1. griceite (LiF), Cd dopant on a Li site, 1 in every 16 substituted: GGA-PBEsol substitutional energy 6.1 eV
2. CuAu-ordered GaAlAs₂, In dopant on a Ga site, 1 in every 8 substituted: GGA-PBEsol substitutional energy 0.3 eV
3. stannite-type Cu₂HgSiTe₄, B dopant on a Si site, 1 in every 4 substituted: GGA-PBEsol substitutional energy 1.0 eV
4. tetragonal O3 Pb2 Zn1 (P4mm, No. 99), Al dopant on a Zn site (site 1 of 2), 1 in every 4 substituted: PET-OMat-S (machine-learned potential) (remark: doubtful: it includes the strain energy of another functional's geometry) substitutional energy -1.8 eV
5. HfZr2TiSi4 (Pm), Mo substituting for Ti, 1 in 4: GGA-PBEsol substitutional energy 1.2 eV
6. Pt2SSe2Te (Cm), Cl substituting for S, 1 in 6: r²SCAN (remark: doubtful: it includes the strain energy of another functional's geometry) substitutional energy 0.3 eV
7. tetragonal C1 Ge1 S4 (I-4, No. 82), Sb dopant on a Ge site, 1 in every 5 substituted: PET-OMat-S (machine-learned potential) substitutional energy 1.2 eV
8. hexagonal Mo1 Nb1 S2 Se2 (P-6m2, No. 187), Sb dopant on a Mo site, 1 in every 4 substituted: rev-vdW-DF2 substitutional energy 4.3 eV
9. hexagonal Al1 Ga1 In2 O6 (P-6m2, No. 187), Sn dopant on an In site, 1 in every 6 substituted: PET-OMat-S (machine-learned potential) substitutional energy 0.8 eV
10. monoclinic Ge5 Hf1 N8 (Pm, No. 6), O dopant on a N site (site 1 of 8), 1 in every 16 substituted: r²SCAN (remark: doubtful: it includes the strain energy of another functional's geometry) substitutional energy -0.8 eV
11. hexagonal Mg1 O2 Zn1 (P-6m2, No. 187), Cl dopant on an O site (next to 3 Mg and 2 Zn), 1 in every 16 substituted: GGA-PBE substitutional energy 4.1 eV
12. orthorhombic Al2 N1 P1 (C222, No. 21), S dopant on a P site, 1 in every 8, with +0.8% equibiaxial strain parallel to (110) in the ordered crystal's frame: PBE+D3(BJ) (remark: doubtful: it includes the strain energy of another functional's geometry) substitutional energy -1.5 eV